Simulation summary

RPBE//r2SCAN+rVV10 run on H-terminated Si(001)-(2×1), reaction GeH3SiH3(g) + H* → SiH3* + GeH4(g) (exchange with a surface group; the molecule's Si atom gives one of its own H atoms to the leaving group, and takes the surface's) at a surface Ge atom next to Si, calculated in a cell of 2.36 square nanometers (remark: not checked against measurements) finished: activation barrier (from the adsorbed state) = 1.61 eV, transition-state energy (relative to the separated reactants) = 1.99 eV, reverse barrier (from the adsorbed products) = 1.93 eV, overall barrier (largest rise from any state to a later one, desorption included) = 1.99 eV